Calculated properties

Sc-Ti-Cu-Al compound ScTiCu4Al2 (space group I4_1/amd) by DFT-LDA => calculated band gap Eg 0.00 eV
Ti3Co2Ga3 (space group P-62m), (10-10) surface, 11.4 Å film by r2SCAN meta-GGA => E_vac − EF 4.09 eV
FeTeSe (space group P2/m) by DFT (PBEsol) => D(E) averaged from about 0.4 eV below to about 0.4 eV above EF 0.429 states/eV per atom
ordered In0.5Al0.5Se (space group C2/c) by BLYP => hole conductivity effective mass (directional harmonic mean) 0.495 m_e
ordered Mg0.5Cd0.5Se (space group P3m1), point defect As_Se (site 5 of 6), 1 in 24 by r2SCAN meta-GGA => substitutional energy 3.16 eV
stannite Cu2CdSnSe4, point defect Co_Cu, 1 in 8 by r2SCAN meta-GGA => cell parameter a 5.864 Å, length of lattice vector c 11.51 Å, average distance from the dopant site to its 4 nearest neighbors 2.417 Å, per-atom volume change ΔV/V0 0.694 %
HgSn3SbAs (space group P2_1/m) by r2SCAN meta-GGA => cell parameter a 8.789 Å, b-axis length 4.115 Å, length of lattice vector c 8.949 Å, ρ 7.739 g/cm3, mean distance to the closest neighbouring atom 2.898 Å, conventional unit-cell parameter β 92.76 deg
beryllium cadmium selenide BeCdSe2 (space group Pna2_1), (010) surface plane, 11.9 Å film by DFT (PBEsol) => γ_surf 0.39 J/m2
Ge2SbTe2Se (space group Pm) by rVV10 => heat of formation -0.05 eV/atom
BaGaP2O8 (space group P-3), point defect C_P, 1 in 6 by HSE06 hybrid DFT => substitutional energy 6.75 eV
thallium telluride Tl2Te3 (space group C2/m), point defect Se_Te (4-fold site), 1 in 18 by MACE-MPA-0 (machine-learned potential) => substitutional energy 0.25 eV
VMo3Ga2C2 (space group P3m1), (11-20) surface, 7.5 Å film by SG4 (remark: doubtful: it includes the strain energy of another functional's geometry) => γ_surf 2.70 J/m2
yttrium platinum silicide Y2PtSi3 (space group Fmmm), neutral point defect V_Y (next to 4 Pt and 8 Si), 24-atom cell, from the pure elements by r2SCAN meta-GGA => energy of formation 4.39 eV
lead zinc sulfide PbZn3S4 (space group P-43m), point defect Li_Zn, 1 in 12 by optPBE-vdW (remark: doubtful: it includes the strain energy of another functional's geometry) => substitutional energy -1.02 eV
HgZn3O4 (space group Pmn21), Bi substituting for Hg, 1 in 4 by PET-OMat-S (machine-learned potential) => substitutional energy -1.28 eV
vanadium thallium fluoride VTlF2 (space group R-3m), (11-20) surface plane, 9.8 Å film by r²SCAN+D3(BJ)-ATM (remark: doubtful: it includes the strain energy of another functional's geometry) => γ_surf 0.72 J/m2
titanium tin selenide TiSnSe4 (space group P-1), point defect In_Sn, 1 in 4 by optB88-vdW => D(E) averaged from about 0.4 eV below to about 0.4 eV above EF 0.416 states/eV per atom
ordered In0.8Ga0.2P0.8As0.2 (space group I-4m2), (100) surface plane, 8.2 Å film by PBEsol+D3 => VBM depth below vacuum 5.03 eV
AgSbSeS2 (space group Cm) by PET-OMat-S (machine-learned potential) => bulk modulus B 29 GPa
SrIrSi (space group P4/nmm), (100) surface, 10.2 Å film by HSE06 hybrid DFT (remark: doubtful: it includes the strain energy of another functional's geometry) => γ_surf 1.20 J/m2
titanium vanadium carbide Ti2VC (space group P6_3/mmc) by r2SCAN meta-GGA => mean atomic volume 13.3 A^3/atom
sodium thorium silver selenide Na2ThAg2Se4 (space group C2/m), point defect Cd_Na, 1 in 8 by r2SCAN meta-GGA => net μ_spin per cell 0.926 μ_B, max. atomic spin moment ms 0.266 μ_B
manganese carbide Mn4C (space group Pm-3m), point defect P_C, 1 in 7 by PBEsol+DMFT => largest lasting magnetic moment of any d shell in the paramagnetic regime 3.972 μ_B, max. d-shell μ_inst 4.057 μ_B
rubidium magnesium chromium bromide RbMgCrBr6 (space group P312), (11-20) surface plane, 10.0 Å film by r2SCAN meta-GGA => max. atomic spin moment ms 2.962 μ_B